Computed values

ZrTeFI (P1, No. 1)
functional: r2SCAN+D3(BJ)-ATM+SOC
remark: doubtful: it includes the strain energy of another functional's geometry
energy relative to the R3m order with 40% unlike pairs: 11.71 meV/atom

ordered GeSe0.5Te0.5 (Pm, No. 6)
functional: r2SCAN+rVV10
energy relative to the R3m order with 40% unlike pairs: 2.131 meV/atom

Sc2TeSe (R3m), R3m order with 55% unlike pairs
functional: SevenNet-l3i5 (machine-learned potential)
energy relative to the R3m order with 40% unlike pairs: 11.46 meV/atom

Ga2AlB2As5 (R3m, No. 160), R3m order with 10% unlike pairs
functional: HSE06
energy relative to the R3m order with 40% unlike pairs: 1.363 meV/atom

MgCd2ZnTe4 (R3m), R3m order with 20% unlike pairs
functional: r2SCAN
energy relative to the R3m order with 40% unlike pairs: 1.880 meV/atom

NaBiS2 (Pm)
functional: PBEsol
energy relative to the R3m order with 40% unlike pairs: 45.64 meV/atom

InBiSe2 (Cm, No. 8)
functional: HSE06
remark: doubtful: it includes the strain energy of another functional's geometry
energy relative to the R3m order with 40% unlike pairs: -0.979 meV/atom

ordered Ba0.5Sr0.5LaNO (R3m, No. 160), R3m order with 20% unlike pairs
functional: r2SCAN
energy relative to the R3m order with 40% unlike pairs: 0.977 meV/atom

CuCPS (R3m), R3m order with 55% unlike pairs
functional: PET-OMat-S (machine-learned potential)
remark: doubtful: it relaxed to a cell whose proportions differ from the given one's by over 8%
energy relative to the R3m order with 40% unlike pairs: -52.33 meV/atom